DFT results

NbTe5 (Cmcm, #63) by r²SCAN+D4 → barrier to sliding 3.36 meV/Å², barrier to sliding, at the harder gap if there are two 3.36 meV/Å²
In3Al8BP12 (P1, #1) by a fit to the RPA's screening (on r²SCAN's bands) → inverse range of the screening 1.22 Å⁻¹